First-principles data

[r2SCAN meta-GGA] Ca3PdPt in P21/c: average Bader volume of Ca = 16.1 Å³, average Bader volume of Pd = 42.5 Å³, average Bader volume of Pt = 40.4 Å³
[r2SCAN meta-GGA] MgGa2TeO6 in C2/c: average Bader volume of Mg = 4.8 Å³, average Bader volume of Ga = 8.6 Å³, average Bader volume of Te = 14.7 Å³, average Bader volume of O = 13.8 Å³
[r²SCAN+rVV10] H2BOF3·H2O in No. 14: average Bader volume of H = 1.5 Å³, average Bader volume of B = 1.0 Å³, average Bader volume of O = 15.3 Å³, average Bader volume of F = 14.7 Å³
[r2SCAN meta-GGA] Pd8Cu2Bi in C2/m: average Bader volume of Pd = 15.7 Å³, average Bader volume of Cu = 11.5 Å³, average Bader volume of Bi = 17.8 Å³
[r2SCAN meta-GGA] V14MoAl in No. 123: average Bader volume of V = 13.0 Å³, average Bader volume of Mo = 18.8 Å³, average Bader volume of Al = 15.4 Å³
[r²SCAN+U] Ca2NiTe4O10Cl2 in No. 2: average Bader volume of Ca = 12.0 Å³, average Bader volume of Ni = 9.1 Å³, average Bader volume of Te = 18.8 Å³, average Bader volume of Cl = 29.5 Å³, average Bader volume of O = 14.8 Å³
[r²SCAN+rVV10] C11H9Br3Cu2N2O2 in No. 2: average Bader volume of N = 12.4 Å³, average Bader volume of H = 5.7 Å³, average Bader volume of Cu = 12.2 Å³, average Bader volume of C = 10.0 Å³, average Bader volume of O = 13.8 Å³, average Bader volume of Br = 36.0 Å³
[r²SCAN+rVV10] C14H34N4O4 in P-1: average Bader volume of C = 7.4 Å³, average Bader volume of H = 5.5 Å³, average Bader volume of O = 16.0 Å³, average Bader volume of N = 16.7 Å³
[r2SCAN meta-GGA] Sr2Pd3CuGa4 in No. 115: average Bader volume of Sr = 18.4 Å³, average Bader volume of Pd = 23.8 Å³, average Bader volume of Cu = 17.5 Å³, average Bader volume of Ga = 17.8 Å³
[r2SCAN meta-GGA] YPd4CuSn2 in No. 166: average Bader volume of Y = 14.4 Å³, average Bader volume of Pd = 19.2 Å³, average Bader volume of Cu = 12.1 Å³, average Bader volume of Sn = 18.8 Å³
[r2SCAN meta-GGA] Ti3BiTe in P21/m: average Bader volume of Ti = 13.9 Å³, average Bader volume of Bi = 32.1 Å³, average Bader volume of Te = 34.9 Å³
[r2SCAN meta-GGA] ordered Sr0.75Ca0.25Sn3 in No. 123: average Bader volume of Sr = 18.8 Å³, average Bader volume of Ca = 14.6 Å³, average Bader volume of Sn = 31.4 Å³
[r²SCAN+rVV10] AgTe in C2/m: average Bader volume of Ag = 20.2 Å³, average Bader volume of Te = 30.5 Å³
[r²SCAN+rVV10] RbMnPuSe3 in No. 11: average Bader volume of Rb = 28.4 Å³, average Bader volume of Mn = 14.2 Å³, average Bader volume of Pu = 21.5 Å³, average Bader volume of Se = 37.7 Å³
[r²SCAN+rVV10] K2AuBr7 in I4/mmm: average Bader volume of K = 27.8 Å³, average Bader volume of Au = 18.9 Å³, average Bader volume of Br = 38.4 Å³
[r2SCAN meta-GGA] Ag2BiMnS4 in No. 31: average Bader volume of Ag = 22.1 Å³, average Bader volume of Bi = 26.4 Å³, average Bader volume of Mn = 13.2 Å³, average Bader volume of S = 27.6 Å³
[r2SCAN meta-GGA] RaZnAm2O5 in No. 140: average Bader volume of Ra = 24.6 Å³, average Bader volume of Zn = 10.5 Å³, average Bader volume of Am = 16.9 Å³, average Bader volume of O = 13.0 Å³
[r²SCAN+U] Li4Ni5O10 in No. 2: average Bader volume of Li = 2.9 Å³, average Bader volume of Ni = 7.3 Å³, average Bader volume of O = 11.8 Å³
[r2SCAN meta-GGA] La2RhIrP2O2 in P-4m2: average Bader volume of La = 19.2 Å³, average Bader volume of Rh = 16.8 Å³, average Bader volume of Ir = 19.6 Å³, average Bader volume of P = 19.1 Å³, average Bader volume of O = 13.2 Å³
[r2SCAN meta-GGA] Ba2Au5Si2 in No. 123: average Bader volume of Ba = 27.6 Å³, average Bader volume of Au = 30.9 Å³, average Bader volume of Si = 14.4 Å³
[r2SCAN meta-GGA] Li3Pd2Ga3 in No. 160: average Bader volume of Li = 3.3 Å³, average Bader volume of Pd = 23.9 Å³, average Bader volume of Ga = 18.1 Å³
[r2SCAN meta-GGA] Mg4NiBi in No. 71: average Bader volume of Mg = 8.9 Å³, average Bader volume of Ni = 37.3 Å³, average Bader volume of Bi = 56.6 Å³
[r²SCAN+rVV10] KSbBr6 in No. 84: average Bader volume of K = 20.8 Å³, average Bader volume of Sb = 15.2 Å³, average Bader volume of Br = 38.5 Å³
[r2SCAN meta-GGA] EuCoSiN in P4/nmm: average Bader volume of Eu = 16.9 Å³, average Bader volume of Co = 14.2 Å³, average Bader volume of Si = 10.4 Å³, average Bader volume of N = 15.8 Å³